Within HSE, a defect pair of a substitutional zinc dopant and a substitutional arsenic dopant in diamond cubic Si (charge 0, spin 1/2, about Cs symmetry, nucleus: As with 3 Si at 2.39 Å and 1 Zn at 2.45 Å, part of the defect, 3.93 Å from the atom with the most spin) (remark: the isotropic part lacks core polarization; in a test radical the isotropic part was over 25% off the all-electron value) is found to have a principal ⁷⁵As hyperfine value (smallest in size) of -17.6 MHz, a principal ⁷⁵As hyperfine value (middle in size) of -23.2 MHz and a principal ⁷⁵As hyperfine value (largest in size) of -24.7 MHz.

A defect pair of phosphorus incorporated on the silicon sublattice and arsenic incorporated on the silicon sublattice in α-quartz SiO2 (charge -1, spin 1/2, about C1 symmetry, nucleus: As with 3 O at 1.82 to 2.07 Å, part of the defect and with the most spin) was studied in HSE (remark: this charge is never the stable one; the isotropic part lacks core polarization; in a test radical the isotropic part was over 25% off the all-electron value), where its principal ⁷⁵As hyperfine value (smallest in size) equals -370 MHz, its principal ⁷⁵As hyperfine value (middle in size) equals -390 MHz and its principal ⁷⁵As hyperfine value (largest in size) equals 527 MHz.